Simulation summary

- FeOCl [#59]: rev-vdW-DF2 DOS near E<sub>F</sub> (about ±0.2 eV) 1.064 states/eV per atom, spin polarization near the Fermi level -45.43 %, maximum site-projected spin moment 3.322 Bohr magnetons
- CoNi2 [P-3m1], (0001) surface, 18.0 Å film: vdW-DF DOS near E<sub>F</sub> (about ±0.2 eV) 1.234 states/eV per atom, spin polarization near the Fermi level -75.01 %, maximum site-projected spin moment 1.700 Bohr magnetons
- Ni<sub>2</sub>CoSi<sub>6</sub> [#164]: PBE DOS near E<sub>F</sub> (about ±0.2 eV) 0.169 states/eV per atom
- Ag2Ti2SiGe [Pmn21], (100) surface, 3.8 Å film: LDA DOS near E<sub>F</sub> (about ±0.2 eV) 0.839 states/eV per atom
- NbP [#187], (11-20)-oriented surface, 11.6 Å thin film: LDA DOS near E<sub>F</sub> (about ±0.2 eV) 0.554 states/eV per atom
- SnGa [#194]: PBE DOS near E<sub>F</sub> (about ±0.2 eV) 0.482 states/eV per atom, mean magnitude of the group velocity on the Fermi surface 11.03 10⁵ m/s
- Ti<sub>2</sub>HfN<sub>3</sub> [#139], (110)-oriented surface, 6.5 Å thin film: WC DOS near E<sub>F</sub> (about ±0.2 eV) 0.356 states/eV per atom
- CoRh [#187], (11-20)-oriented surface, 7.9 Å thin film: PBEsol (remark: doubtful) DOS near E<sub>F</sub> (about ±0.2 eV) 1.403 states/eV per atom